Simulation summary

Task: estimate the r2SCAN result for Ni2Pt6Si8H (P1) (spin-paired calculation).
Answer: ΔEf -0.5 eV/atom

Q: What does HSE06+D3 give for Li2Ca5(CO3)6·2H2O (P21/c)?
A: The ΔEf is -2.1 eV/atom.